Compound; Case; Method; Transition-state interatomic distance of the H–C bond made in the reaction [Å]; Transition-state interatomic distance of the Al–O bond made in the reaction [Å]; R(O-H) in the transition-state geometry, bond broken [Å]; R(Al-C) in the transition-state geometry, bond broken [Å]; Lower bound on the size of the imaginary frequency along the reaction coordinate at the TS [cm⁻¹]
low-cristobalite SiO2(101) with 4.9 single silanol groups per square nanometre; reaction O-H* + AlMe3 → O-AlMe2* + CH4 (first ligand exchange), 1.63 nm² cell; r2SCAN+rVV10; 1.56; 1.89; 1.13; 2.09; 908